## hcp Hf [P63/mmc, #194]
r²SCAN results
remark: without LO-TO splitting
top zone-centre optical mode: 94 cm^-1

## TaWSi [P3m1]
vdW-DF-cx results
formation energy from the elements: 0.20 eV/atom